gas-phase ligand-exchange reaction Co(acac)2 + BCl3 → Co(acac)Cl + BCl2OC(CH3)(CHC(CH3)(O)), acac: acetylacetonate by ωB97X-D3(BJ) -> bond length r(Co–O) (reactant 1, reacting bond) 1.95 Å, Mayer bond order of the first reactant's reacting cobalt–oxygen bond 0.97, net charge on the Co atom in reactant 1 by Hirshfeld partitioning 0.43 e, d(B–Cl) of the reacting bond in the second reactant 1.74 Å, second-reactant Mayer bond order for the B–Cl bond that undergoes reaction 1.33, net atomic charge of B in the second reactant from Hirshfeld analysis 0.16 e
gas-phase Co(acac)2···CH3CH(CH3)OH reactant complex for protolysis to Co(CH3CH(CH3)O)(acac) + acetylacetone, quartet; Hacac: acetylacetone (enol), acac: acetylacetonate by ωB97X-D3(BJ) -> distance between the Co and O atoms whose bond is broken in the reaction 1.97 Å, Mayer bond order for the cobalt–oxygen bond that undergoes cleavage in the reaction 0.79, distance between the H and O atoms whose bond is broken in the reaction 0.97 Å, Mayer bond order for the hydrogen–oxygen bond that undergoes cleavage in the reaction 0.93, distance between the Co and O atoms that become bonded in the reaction 2.14 Å, Mayer bond order (MBO) of the Co–O bond created during the reaction 0.30